First-principles data

compound; space group; functional; image contrast of the mask's dense lines [%]; mask-induced best-focus difference between two pitches [nm]
TbPdAs; Pnma; Meep, on r2SCAN; 97.0; 5.4